r2SCAN meta-GGA gives Zn at the coincidence interface of Mo(110) with Ti-terminated TiN(111) (one solute atom per 0.98 nm², matched at 14:13 surface cells, rotated by 0.8°, TiN strained by 0.2% and -2.7%) (remark: not checked against measurements; an idealized interface, with no sites tried inside the TiN) an E_seg^FS, solute from a bulk substitutional site in Mo to the Mo fracture surface (negative = binding) of -1.01 eV.
r2SCAN meta-GGA gives sigma-9 (114)[1-10] symmetric tilt grain boundary in bcc Mo containing Y (one segregated atom for every 0.84 nm² of boundary) (remark: not checked against measurements) an E(solute at its as-cleaved free-surface site) − E(solute on a substitutional site in bulk Mo) of -3.33 eV.